cubic MnFe [Pm-3m, cubic] was studied in LDA, where its net magnetic moment equals 1.5 μB/atom.
Within PBEsol, the (010) surface of Mn2Fe3 [Fmmm] (5.9 Å film) (remark: doubtful) is found to have a net magnetic moment of 1.8 μB/atom.
cubic BaEu₃O₄ [Pm-3m, cubic] was studied in PBE, where its net magnetic moment equals 2.6 μB/atom.
A thin film exposing the (001) face of NiFe (thickness ≈ 9 Å, indexed as {110} in the underlying cubic cell, Mn substituted for the outermost Fe) was studied in PBE, where its net magnetic moment equals 1.9 μB/atom.
Within optB88-vdW, Ti2Cl3Br3 [R3] is found to have a net magnetic moment of 0.2 μB/atom.
The (110) surface of TiAuAg2 [P4/mmm] (4.8 Å film) was studied in PBEsol, where its net magnetic moment equals 0.4 μB/atom.
Within r2SCAN, monoclinic HfTaTi₂O₈ [C2/m, monoclinic] is found to have a net magnetic moment of 0.1 μB/atom.
A (100) slab of tetragonal BaMnCoAs₂ [I-4m2, tetragonal] (8.0 Å thick film) was studied in PBE (remark: doubtful), where its net magnetic moment equals 0.5 μB/atom.